When the (112̄0) surface of MgPbSSe (P6̄m2) (3.9 Å thin film) is calculated with HSE06@PBE, the computed Eg is 2.8 eV.
We ran HSE06+D3 on a sheet of YFBr2 (Immm) (2 layers) and found that its computed Eg is 5.0 eV.